Calculated properties

## monoclinic HfO<sub>2</sub>(-111), initially bare, with O replaced by S at 6.9 per nm², recoil ejection of Hf from the surface, 1.31 nm² slab at 0 K, Hf launched at 16.09 eV along the outward normal from 1.21 Å below the top atom, 5 bonds to substrate S, single run
r2SCAN molecular dynamics results
ΔE<sub>pot</sub> at 109.37 fs: 9.42 eV
ΔE<sub>pot</sub> at 133.37 fs: 11.56 eV
ΔE<sub>pot</sub> at 232.68 fs: 12.85 eV

## N/Cu(111) at a coverage of 13.7 atoms/nm², recoil ejection of N from the surface, single trajectory, topmost N bonded to 4 Cu atoms of the slab and given 6.271 eV of kinetic energy along the outward normal, 0.66 nm² supercell, T = 0 K
r2SCAN molecular dynamics results
remark: may be off, as the trajectory didn't conserve energy well
ΔE<sub>pot</sub> at 5.93 fs: 0.92 eV
ΔE<sub>pot</sub> at 12.76 fs: 2.77 eV
ΔE<sub>pot</sub> at 20.07 fs: 4.16 eV
ΔE<sub>pot</sub> at 32.52 fs: 4.92 eV
ΔE<sub>pot</sub> at 48.82 fs: 5.27 eV
ΔE<sub>pot</sub> at 71.28 fs: 5.63 eV

## clean Ir(111) surface, recoil ejection of Ir from the surface, kick 25° from the outward normal at a random open azimuth to the outermost Ir atom with 9 Ir-Ir bonds to the surface, 0.76 nm² cell at 0 K, single trajectory after a 12.25 eV recoil
r2SCAN molecular dynamics results
ΔE<sub>pot</sub> at 18.33 fs: 1.24 eV
ΔE<sub>pot</sub> at 34.98 fs: 2.41 eV
ΔE<sub>pot</sub> at 52.63 fs: 3.51 eV
ΔE<sub>pot</sub> at 71.57 fs: 4.76 eV
ΔE<sub>pot</sub> at 95.93 fs: 6.12 eV
ΔE<sub>pot</sub> at 123.13 fs: 7.24 eV

## Si<sub>3</sub>N<sub>4</sub> (β phase) (10-10), bare prior to replacing 2 N with 3 O (0.8 per square nanometre), recoil ejection of O from the surface, single trajectory, topmost O bonded to 2 Si atoms of the slab and given 9.445 eV of kinetic energy along the outward normal, 1.32 nm² supercell, T = 0 K
r2SCAN molecular dynamics results
ΔE<sub>pot</sub> at 5.27 fs: 2.36 eV
ΔE<sub>pot</sub> at 11.93 fs: 5.49 eV
ΔE<sub>pot</sub> at 21.81 fs: 6.97 eV
ΔE<sub>pot</sub> at 33.72 fs: 7.18 eV
ΔE<sub>pot</sub> at 53.19 fs: 8.02 eV
ΔE<sub>pot</sub> at 75.65 fs: 8.70 eV